DFT results

rev-vdW-DF2 gives the band of the antisymmetric C-H stretch of CH3 bonded to C (mixed with the antisymmetric C-H stretch of CH3 bonded to N; 8 modes per cell) at the reacting site after the step Hf(NEtMe)4 → Hf(NEtMe)3* + NEtMe* on Si(100)-p(2×2) (clean, buckled dimers) (1.2 nm² supercell) (remark: the product may have lower forms) an intensity-weighted centroid of the harmonic frequencies of 2996 cm⁻¹.

PBEsol predicts that the band of the O-H stretch of weakly hydrogen-bonded OH bonded to Si (5 modes per cell) on α-quartz SiO2(10-10) with 7.6 vicinal silanols per nm² (1.3 nm² supercell) (remark: such values missed their lab check in r2SCAN+rVV10) has an intensity-weighted centroid of the harmonic frequencies of 3411 cm⁻¹.

PBEsol gives the band of the rock of CH3 bonded to Si (the 3rd highest in wavenumber of 3 such; 2 modes per cell) at the reacting site after the step N-H* + SiMe3Cl → N-SiMe2Cl* + CH4 on β-Si3N4(0001) with 6.0 NH2 and 6.0 NH per nm² (1.5 nm² cell) (remark: such values missed their lab check in r2SCAN+rVV10; the product may have lower forms) an intensity-weighted centroid of the harmonic frequencies of 681 cm⁻¹.